According to LAK on r²SCAN geometries, an O atom (bonded to 2 In and 2 Zn at 2.00 to 2.20 Å) in amorphous form of InGaZnO$_4$ (melt-quench model no. 1, without defects) (remark: such values missed their lab check; a learned potential made the glass) has an electric quadrupole coupling constant C_Q of the O-17 nucleus of -1.69 MHz.